Computed values

non-crystalline InGaZnO4, O atom (bonded to 2 In and 1 Ga; 3.96 Å from the defect) at interstitial H (charge +1; as a hydroxyl; nearest metals Ga at 2.4 Å, Ga at 2.6 Å, In at 2.7 Å, In at 2.8 Å and In at 2.8 Å)
functional: LAK on r²SCAN geometries
remark: such values missed their lab check; a learned potential made the glass
¹⁷O QCC (C_Q): 5.36 MHz